First-principles data

Cl6 Cs2 Cu1 Sb1 (Fm-3m) | PBEsol | bulk modulus 37 GPa
Ag1 Rh7 (Fm-3m) | PBEsol | bulk modulus 266 GPa
V4MoIr5 (P4/mmm) | MACE-MPA-0 (machine-learned potential) | bulk modulus 269 GPa
Cs3 Rb1 Se2 (P-4m2) | SevenNet-l3i5 (machine-learned potential) | bulk modulus 12 GPa
C20H12N4S4 (C2/c) | PET-MAD-S 1.6+D3(BJ) (machine-learned potential) | bulk modulus 10 GPa
Al1 Au1 C2 V4 (P-6m2) | r²SCAN | bulk modulus 196 GPa
Cu1 Ta2 Ti1 (P4mm) | PET-OMat-S (machine-learned potential) | bulk modulus 147 GPa
Au1 Cu2 In2 Ni1 Ta2 (P-4m2) | r²SCAN | bulk modulus 168 GPa
Co4 Ru3 Sn2 (P-3m1) | PET-OMat-S (machine-learned potential) (remark: not the ground state) | bulk modulus 179 GPa
La4Sn3 (R-3) | PET-OMAD-S (machine-learned potential) (remark: doubtful: it relaxed to a cell whose proportions differ from the given one's by over 8%) | bulk modulus 45 GPa
In2PbZrO6 (R3) | SevenNet-l3i5+D3(BJ) (machine-learned potential) | bulk modulus 127 GPa
CdBi2O6 (P-31m) | PET-OMat-S (machine-learned potential) | bulk modulus 89 GPa
Al1 Ba3 F1 O4 (I4/mcm) | SevenNet-l3i5 (machine-learned potential) | bulk modulus 76 GPa
Al5 Rh2 Ta1 (I4/mmm), at p = 6 GPa | HSE06 | bulk modulus 188 GPa
Ag1 F1 Pb1 Te1 (P4/nmm) | PBEsol | bulk modulus 60 GPa
tetragonal GeS2 (I-42d) | WC | bulk modulus 22 GPa; vs observed: GeS2 (amorphous): bulk modulus = 13.5 GPa